HSE06 gives Ga on Zn's site next to N on O's site in InGaZnO4 (P2/m) (Ga and Zn ordered in rows, charge +1, spin 1/2, on the O site with 2 Ga and 2 Zn at a mean 2.03 Å, about Cs symmetry, nucleus: O with 2 Ga at 1.91 Å and 1 Zn at 2.02 Å, 2.88 Å from the atom with the most spin) an integrated p spin density inside the atomic PAW sphere of 0.017 electrons.
HSE06-D3//r²SCAN+rVV10 predicts that tricarbonyl(1,3-cyclohexadiene)ruthenium adsorbed on amorphous SiO2 with 4.1 Si-CH3 per nm² (coverage 0.69 per nm², intact) (remark: not checked against measurements; one small patch, and a learned potential made the glass) has an E_ads (negative for stable adsorption) of -0.70 eV.